Calculated properties

formula  system  functional  remark  result
α-cristobalite SiO2(101) with 4.9 single silanols per nm²  band of the O-H stretch of hydrogen-bonded OH bonded to Si (2 modes per cell) at the reacting site before the step Hf-O-H* + ZnEt2 → Hf-O-ZnEt* + C2H6 (earlier: HfCl4 binds at O-H and loses Cl as HCl, then H2O replaces the grafted group's Cl with OH, releasing HCl (three times)), 1.6 nm² cell  r²SCAN+rVV10  -  avg. bond length (stretching bonds) 0.983 Å; axial component of the bond's Cartesian interatomic force constant 39.5 eV/Å²; H···O hydrogen-bond length 1.77 Å
hydroxylated α-Al2O3(0001), with 15.3 bridging OH per nm²  band of the Si-O stretch of O bonded to two Al and Si (one mode per cell) at the reacting site after the step O-H* + Si(nPr)Cl3 → O-Si(nPr)Cl2* + HCl, 1.4 nm² cell  rev-vdW-DF2  the product may have lower forms  avg. bond length (stretching bonds) 1.624 Å
otherwise H-covered Si(110)  band of the Si-H stretch of SiH bonded to Ge and two Si (one mode per cell) beside the reacting site before the step SiH2Cl2(g) → SiH2Cl* + Cl* (at two bonded surface atoms (bare Ge and bare Ge)), 1.3 nm² cell  rev-vdW-DF2  -  avg. bond length (stretching bonds) 1.511 Å
NH2/NH-terminated amorphous Si3N4 (4.3 NH2/nm², 4.3 NH/nm²)  band of the antisymmetric Si-N stretch of N bonded to three Si (mixed with the skeletal bend at Si bonded to four N and Si; one mode per cell) at the reacting site after the step N-H* + SiMe3(NMe2) → N-SiMe3* + HNMe2, A_cell = 1.2 nm²  rev-vdW-DF2  one small patch, and a learned potential made the glass; the product may have lower forms  avg. bond length (stretching bonds) 1.743 Å